* HOSO₃⁻ formation from gaseous H₂SO₄ by electron-induced ion-pair dissociation with loss of H⁺, parent molecule: sulfuric acid: B2GP-PLYP-D3(BJ)//ωB97X-D3(BJ) (remark: not checked against measurements) thermochemical threshold energy at 0 K 13.40 eV
* fragmentation of a free LuH molecule into atomic lutetium and the H⁻ anion upon electron capture: CCSD(T)//ωB97X-D3(BJ) (remark: not checked against measurements; includes a large, rough spin-orbit shift; an atom's spin-orbit lowering may be too small) thermochemical threshold energy at 0 K 2.44 eV
* reaction FeF(CO)₄(g) + e⁻ → FeF(CO)₃⁺(g) + CO(g) + 2e⁻: ωB97M-V//ωB97X-D3(BJ) (remark: not checked against measurements; far from the other functionals) thermochemical threshold energy at 0 K 7.93 eV
* the gas-phase dissociative ionization e⁻ + TiCl3(OiPr) → TiCl2(OiPr) + Cl⁺ + 2 e⁻: r2SCAN-D4//ωB97X-D3(BJ) (remark: not checked against measurements) thermochemical threshold energy at 0 K 17.34 eV